DFT results

With r²SCAN+DMFT at 600 K with a fixed double counting, we obtain for Ni5Pt7 (space group C2/m) (double counting: fixed, kelvin: 600) a relative DMFT spectral weight of the magnetic ions at the poorer gap edge (taken as 0 for no gap or a gap set by a wide band) of 0.00 %.
With r²SCAN+DMFT at 600 K, we obtain for monoclinic BiMgCrO5 (space group P21/c) (double counting: following, kelvin: 600) a relative DMFT spectral weight of the magnetic ions at the poorer gap edge (taken as 0 for no gap or a gap set by a wide band) of 0.00 %.
Calculations on AlB2-type MnB2 (double counting: fixed, kelvin: 600) with r²SCAN+DMFT at 600 K with a fixed double counting yield a relative DMFT spectral weight of the magnetic ions at the poorer gap edge (taken as 0 for no gap or a gap set by a wide band) of 0.00 %.
Calculations on Hf3MnN (space group Cmcm) (double counting: fixed, kelvin: 600) with r²SCAN+DMFT at 600 K with a fixed double counting yield a relative DMFT spectral weight of the magnetic ions at the poorer gap edge (taken as 0 for no gap or a gap set by a wide band) of 0.00 %.
With r²SCAN+DMFT at 600 K with J = 1.1 eV and a fixed double counting, we obtain for Co8Ga (space group I4/mmm) (j: 1.1, double counting: fixed, kelvin: 600) a relative DMFT spectral weight of the magnetic ions at the poorer gap edge (taken as 0 for no gap or a gap set by a wide band) of 0.00 %.
With r²SCAN+DMFT at 600 K, we obtain for calcite-type VBO3 (double counting: following, kelvin: 600) a relative DMFT spectral weight of the magnetic ions at the poorer gap edge (taken as 0 for no gap or a gap set by a wide band) of 91 %.
With r²SCAN+DMFT at 600 K with a fixed double counting, we obtain for V2MnSi6 (space group C222) (double counting: fixed, kelvin: 600) a relative DMFT spectral weight of the magnetic ions at the poorer gap edge (taken as 0 for no gap or a gap set by a wide band) of 0.00 %.
With r²SCAN+DMFT at 600 K with a fixed double counting, we obtain for CsCl-type MnZn (double counting: fixed, kelvin: 600) a relative DMFT spectral weight of the magnetic ions at the poorer gap edge (taken as 0 for no gap or a gap set by a wide band) of 0.00 %.
With r²SCAN+DMFT at 600 K, we obtain for inverse spinel CuCo2O4 (space group Imma) (double counting: following, kelvin: 600) a relative DMFT spectral weight of the magnetic ions at the poorer gap edge (taken as 0 for no gap or a gap set by a wide band) of 5 %.
Calculations on cubic MnCo7 (space group Fm-3m) (double counting: fixed, kelvin: 600) with r²SCAN+DMFT at 600 K with a fixed double counting yield a relative DMFT spectral weight of the magnetic ions at the poorer gap edge (taken as 0 for no gap or a gap set by a wide band) of 0.00 %.
Calculations on B2 MnNi (space group Pm-3m) (double counting: fixed, kelvin: 600) with r²SCAN+DMFT at 600 K with a fixed double counting yield a relative DMFT spectral weight of the magnetic ions at the poorer gap edge (taken as 0 for no gap or a gap set by a wide band) of 0.00 %.
With r²SCAN+DMFT at 600 K with a fixed double counting, we obtain for cubic Co2VSi (space group Fm-3m) (double counting: fixed, kelvin: 600) a relative DMFT spectral weight of the magnetic ions at the poorer gap edge (taken as 0 for no gap or a gap set by a wide band) of 0.00 %.
With r²SCAN+DMFT at 600 K with a fixed double counting, we obtain for orthorhombic YFe4Ge2 (space group Pnnm) (double counting: fixed, kelvin: 600) a relative DMFT spectral weight of the magnetic ions at the poorer gap edge (taken as 0 for no gap or a gap set by a wide band) of 0.00 %.
With r²SCAN+DMFT at 600 K with a fixed double counting, we obtain for orthorhombic Fe7Ni5 (space group Cmmm) (double counting: fixed, kelvin: 600) a relative DMFT spectral weight of the magnetic ions at the poorer gap edge (taken as 0 for no gap or a gap set by a wide band) of 0.00 %.